Simulation summary

## low-density non-crystalline InGaZnO4 (mass density 5.53 g/cm³), O atom (bonded to 1 In, 1 Ga and 1 Zn; to 2 In, 1 Ga and 1 Zn without the defect; 2.19 Å from the defect) at an O vacancy holding one H (charge +1; as H on metal; the missing O was bonded to 2 In and 1 Ga; nearest metals In at 2.1 Å, In at 2.2 Å, Ga at 2.9 Å, Zn at 3.8 Å and Zn at 4.1 Å)
DFT (r2SCAN) results
remark: not checked against measurements; a learned potential made the glass; without the cell's charged background, about 0.2 eV higher per unit of positive charge; with the core hole its sign may differ
initial-state chemical shift of the O 1s binding energy from its mean in the defect-free film: -0.06 eV
initial-state chemical shift of the O 1s XPS binding energy from the same atom's defect-free value: -0.03 eV